Simulation summary

* In2ScYN4 in R-3m: GGA-PBEsol elastic stiffness c13 98.36 GPa, elastic stiffness c33 328.7 GPa, elastic stiffness c44 75.89 GPa, νH 0.278, polycrystalline longitudinal elastic wave velocity vl 6.705 km s⁻¹, shear sound speed (polycrystalline) 3.720 km s⁻¹
* PdSi in P4/nmm: GGA-PBEsol elastic stiffness c13 126.3 GPa, elastic stiffness c33 352.3 GPa, elastic stiffness c44 86.75 GPa, νH 0.355
* CdB2SiO6 in R-3: GGA-PBEsol elastic stiffness c13 100.1 GPa, elastic stiffness c33 188.8 GPa, elastic stiffness c44 49.58 GPa, νH 0.295, polycrystalline longitudinal elastic wave velocity vl 7.743 km s⁻¹, shear sound speed (polycrystalline) 4.173 km s⁻¹
* GeSiS4 in I-4: r²SCAN elastic stiffness c13 27.32 GPa, elastic stiffness c33 49.95 GPa, elastic stiffness c44 32.71 GPa, νH 0.217, polycrystalline longitudinal elastic wave velocity vl 4.394 km s⁻¹, shear sound speed (polycrystalline) 2.643 km s⁻¹
* Zn4BeS5 in I-4m2: BEEF-vdW elastic stiffness c13 57.09 GPa, elastic stiffness c33 107.8 GPa, elastic stiffness c44 48.90 GPa, νH 0.281, polycrystalline longitudinal elastic wave velocity vl 5.740 km s⁻¹, shear sound speed (polycrystalline) 3.167 km s⁻¹
* InZn3Eu in I4mm: GGA-PBEsol elastic stiffness c13 54.82 GPa, elastic stiffness c33 77.73 GPa, elastic stiffness c44 20.47 GPa, largest local spin magnetic moment μ_spin 6.787 Bohr magnetons, νH 0.358, polycrystalline longitudinal elastic wave velocity vl 3.388 km s⁻¹
* Pd2CoFe3 in P4/mmm: GGA-PBEsol elastic stiffness c13 172.5 GPa, elastic stiffness c33 277.7 GPa, elastic stiffness c44 113.1 GPa, largest local spin magnetic moment μ_spin 2.972 Bohr magnetons, νH 0.316, polycrystalline longitudinal elastic wave velocity vl 5.649 km s⁻¹
* ZnY6GeN8 in P-42m: GGA-PBEsol elastic stiffness c13 109.9 GPa, elastic stiffness c33 135.7 GPa, elastic stiffness c44 39.48 GPa, νH 0.390, polycrystalline longitudinal elastic wave velocity vl 5.599 km s⁻¹, shear sound speed (polycrystalline) 2.378 km s⁻¹
* Ni2CuAgO4 in P-6m2: r²SCAN elastic stiffness c13 118.2 GPa, elastic stiffness c33 468.3 GPa, elastic stiffness c44 18.19 GPa, largest local spin magnetic moment μ_spin 1.051 Bohr magnetons, νH 0.411, polycrystalline longitudinal elastic wave velocity vl 5.584 km s⁻¹
* PbSr4S5 in I4/m: GGA-PBEsol elastic stiffness c13 18.53 GPa, elastic stiffness c33 128.1 GPa, elastic stiffness c44 23.10 GPa, νH 0.250, polycrystalline longitudinal elastic wave velocity vl 4.671 km s⁻¹, shear sound speed (polycrystalline) 2.696 km s⁻¹
* In2Al2AsSb3 in P-4m2: GGA-PBEsol elastic stiffness c13 39.14 GPa, elastic stiffness c33 74.71 GPa, elastic stiffness c44 33.57 GPa, νH 0.282, calculated Vickers hardness (empirical relation) 3.933 GPa, polycrystalline longitudinal elastic wave velocity vl 4.153 km s⁻¹
* NaGeP in P3m1: GGA-PBEsol elastic stiffness c13 15.62 GPa, elastic stiffness c33 60.92 GPa, elastic stiffness c44 15.08 GPa, νH 0.239, polycrystalline longitudinal elastic wave velocity vl 4.849 km s⁻¹, shear sound speed (polycrystalline) 2.840 km s⁻¹
* D022 Pt3Ta in I4/mmm: GGA-PBEsol elastic stiffness c13 233.4 GPa, elastic stiffness c33 418.6 GPa, elastic stiffness c44 157.0 GPa, νH 0.314, polycrystalline longitudinal elastic wave velocity vl 4.727 km s⁻¹, shear sound speed (polycrystalline) 2.463 km s⁻¹
* HfTi2Sb in P4/mmm: GGA-PBEsol elastic stiffness c13 77.70 GPa, elastic stiffness c33 208.5 GPa, elastic stiffness c44 81.14 GPa, direction-averaged Drude plasma frequency 3.199 eV, intraband plasma energy for polarisation parallel to the basal plane 3.157 eV, c-axis Drude plasma frequency 3.280 eV
* Ag4NiCo in P4/mmm: GGA-PBEsol elastic stiffness c13 124.1 GPa, elastic stiffness c33 168.8 GPa, elastic stiffness c44 68.23 GPa, largest local spin magnetic moment μ_spin 1.774 Bohr magnetons, νH 0.353, polycrystalline longitudinal elastic wave velocity vl 4.446 km s⁻¹
* Al2AsSb in R3m: GGA-PBEsol elastic stiffness c13 33.06 GPa, elastic stiffness c33 119.9 GPa, elastic stiffness c44 28.99 GPa, νH 0.271, calculated Vickers hardness (empirical relation) 4.962 GPa, polycrystalline longitudinal elastic wave velocity vl 5.116 km s⁻¹
* Y2MgGeN4 in I-42m: GGA-PBEsol elastic stiffness c13 110.9 GPa, elastic stiffness c33 117.5 GPa, elastic stiffness c44 43.08 GPa, νH 0.382, polycrystalline longitudinal elastic wave velocity vl 5.871 km s⁻¹, shear sound speed (polycrystalline) 2.570 km s⁻¹
* ScInAl2N4 in P-4m2: GGA-PBEsol elastic stiffness c13 141.3 GPa, elastic stiffness c33 217.5 GPa, elastic stiffness c44 89.44 GPa, νH 0.321, polycrystalline longitudinal elastic wave velocity vl 7.605 km s⁻¹, shear sound speed (polycrystalline) 3.902 km s⁻¹
* Lu2Ba3S6 in I4/mmm: GGA-PBEsol elastic stiffness c13 28.22 GPa, elastic stiffness c33 82.56 GPa, elastic stiffness c44 14.31 GPa, νH 0.318, polycrystalline longitudinal elastic wave velocity vl 3.942 km s⁻¹, shear sound speed (polycrystalline) 2.038 km s⁻¹
* Zn4HgMg3Te8 in P3m1: GGA-PBEsol elastic stiffness c13 27.23 GPa, elastic stiffness c33 79.55 GPa, elastic stiffness c44 12.48 GPa, νH 0.335, polycrystalline longitudinal elastic wave velocity vl 3.478 km s⁻¹, shear sound speed (polycrystalline) 1.734 km s⁻¹
* Ti6CN5 in R32: GGA-PBEsol elastic stiffness c13 89.51 GPa, elastic stiffness c33 741.2 GPa, elastic stiffness c44 83.26 GPa, largest local spin magnetic moment μ_spin 0.189 Bohr magnetons, νH 0.271, polycrystalline longitudinal elastic wave velocity vl 9.340 km s⁻¹
* Zn2RbCsAs2 in P-3m1: GGA-PBEsol elastic stiffness c13 9.17 GPa, elastic stiffness c33 50.87 GPa, elastic stiffness c44 14.82 GPa, νH 0.224, polycrystalline longitudinal elastic wave velocity vl 3.681 km s⁻¹, shear sound speed (polycrystalline) 2.196 km s⁻¹
* PdMn5 in P4/mmm: GGA-PBEsol (remark: doubtful) elastic stiffness c13 118.4 GPa, elastic stiffness c33 261.2 GPa, elastic stiffness c44 128.4 GPa, largest local spin magnetic moment μ_spin 2.013 Bohr magnetons, νH 0.245, polycrystalline longitudinal elastic wave velocity vl 5.716 km s⁻¹
* TlRb3Cl4 in I4/mmm: GGA-PBEsol elastic stiffness c13 6.22 GPa, elastic stiffness c33 42.03 GPa, elastic stiffness c44 4.71 GPa, νH 0.301, polycrystalline longitudinal elastic wave velocity vl 2.821 km s⁻¹, shear sound speed (polycrystalline) 1.506 km s⁻¹